Simulation summary

- underdense amorphous InGaZnO4 of density 4.75 g/cm³, O atom (bonded to 1 In and 2 Ga; to 1 In, 2 Ga and 1 Zn without the defect; 2.89 Å from the defect) at an O vacancy (charge +2; the missing O was bonded to 2 Ga and 1 Zn; nearest metals Ga at 2.5 Å, Ga at 2.9 Å, Zn at 3.0 Å, Ga at 3.6 Å and In at 3.8 Å): DFT (r2SCAN) (remark: not checked against measurements; a learned potential made the glass; without the cell's charged background, about 0.2 eV higher per unit of positive charge; with the core hole its sign may differ) initial-state chemical shift of the O 1s binding energy from its mean in the defect-free film 0.52 eV, initial-state oxygen 1s core-electron binding energy minus that of the same atom without the defect 0.58 eV
- a-InZnO (In:Zn = 1:1), O atom (bonded to 3 In and 1 Zn; 2.60 Å from the defect) at an O vacancy holding one H (charge +1; as H on metal; the missing O was bonded to 4 In; nearest metals In at 2.1 Å, In at 2.2 Å, In at 2.2 Å, In at 2.4 Å and Zn at 3.5 Å): DFT (r2SCAN) (remark: not checked against measurements; a learned potential made the glass; without the cell's charged background, about 0.2 eV higher per unit of positive charge; with the core hole its sign may differ) initial-state chemical shift of the O 1s binding energy from its mean in the defect-free film 0.06 eV, initial-state oxygen 1s core-electron binding energy minus that of the same atom without the defect 0.10 eV
- amorphous indium gallium zinc oxide with an atomic ratio of In:Ga:Zn = 1:3:6, O atom (neighbours Zn at 1.85 Å (which has 3 O), Zn at 1.90 Å (4 O), Zn at 1.94 Å (4 O); 2.64 Å from the defect) at an O vacancy holding one H (charge +1; as H on metal; the missing O was bonded to 1 In, 1 Ga and 1 Zn; nearest metals Ga at 2.0 Å, Zn at 2.3 Å, In at 2.7 Å, Zn at 3.3 Å and Zn at 3.5 Å): DFT (r2SCAN) (remark: not checked against measurements; a learned potential made the glass; includes a lasting rearrangement of the glass; without the cell's charged background, about 0.2 eV higher per unit of positive charge; with the core hole its sign may differ) initial-state chemical shift of the O 1s binding energy from its mean in the defect-free film -0.02 eV, initial-state oxygen 1s core-electron binding energy minus that of the same atom without the defect 0.66 eV
- a-GaZnO (Ga:Zn = 1:1), O atom (neighbours Ga at 1.90 Å (which has 3 O), Ga at 1.90 Å (5 O), Ga at 1.91 Å (4 O); H at 2.21 Å; 1.67 Å from the defect) at an O vacancy holding one H (charge -1; as H on metal; the missing O was bonded to 3 Ga; nearest metals Ga at 1.8 Å, Ga at 1.9 Å, Ga at 2.3 Å, Zn at 3.1 Å and Zn at 3.2 Å): DFT (r2SCAN) (remark: not checked against measurements; a learned potential made the glass; metals trap two of the electrons, and in HSE06 such forms are almost never as stable as charge +1; without the cell's charged background, about 0.2 eV higher per unit of positive charge; with the core hole its sign may differ) initial-state chemical shift of the O 1s binding energy from its mean in the defect-free film -0.09 eV, initial-state oxygen 1s core-electron binding energy minus that of the same atom without the defect -0.75 eV
- amorphous indium gallium zinc oxide with an atomic ratio of In:Ga:Zn = 2:2:1, O atom (bonded to 3 In and 1 Ga; 3.66 Å from the defect) at interstitial H (charge +1; as a hydroxyl; nearest metals In at 2.6 Å, Ga at 2.6 Å, In at 2.7 Å, Ga at 2.7 Å and Ga at 3.0 Å): DFT (r2SCAN) (remark: not checked against measurements; a learned potential made the glass; without the cell's charged background, about 0.2 eV higher per unit of positive charge; with the core hole its sign may differ) initial-state chemical shift of the O 1s binding energy from its mean in the defect-free film 0.31 eV, initial-state oxygen 1s core-electron binding energy minus that of the same atom without the defect 0.04 eV
- amorphous indium gallium zinc oxide with an atomic ratio of In:Ga:Zn = 4:2:3, O atom (bonded to 1 In and 2 Zn; 3.02 Å from the defect) at an O vacancy holding one H (charge +1; as H on metal; the missing O was bonded to 1 In, 1 Ga and 2 Zn; nearest metals Zn at 1.8 Å, Zn at 2.1 Å, In at 2.5 Å, Ga at 2.9 Å and Zn at 3.4 Å): DFT (r2SCAN) (remark: not checked against measurements; a learned potential made the glass; without the cell's charged background, about 0.2 eV higher per unit of positive charge; with the core hole its sign may differ) initial-state chemical shift of the O 1s binding energy from its mean in the defect-free film 0.12 eV, initial-state oxygen 1s core-electron binding energy minus that of the same atom without the defect 0.03 eV
- amorphous indium gallium zinc oxide with an atomic ratio of In:Ga:Zn = 1:2:1, O atom (bonded to 2 In and 2 Ga; 2.37 Å from the defect) at an O vacancy holding two H (charge +2; as one H on metal and a hydroxyl; the missing O was bonded to 2 In, 1 Ga and 1 Zn; nearest metals Zn at 2.0 Å, Ga at 2.1 Å, In at 2.5 Å, In at 2.9 Å and Ga at 3.2 Å): DFT (r2SCAN) (remark: not checked against measurements; a learned potential made the glass; without the cell's charged background, about 0.2 eV higher per unit of positive charge; with the core hole its sign may differ) initial-state chemical shift of the O 1s binding energy from its mean in the defect-free film 0.37 eV, initial-state oxygen 1s core-electron binding energy minus that of the same atom without the defect 0.39 eV
- amorphous indium gallium zinc oxide with an atomic ratio of In:Ga:Zn = 1:1:4, O atom (neighbours Zn at 1.90 Å (which has 4 O), Zn at 1.90 Å (4 O), In at 2.10 Å (5 O)), quenched structure 1, no defects: DFT (r2SCAN) (remark: not checked against measurements; a learned potential made the glass) initial-state chemical shift of the O 1s binding energy from its mean in the defect-free film -0.57 eV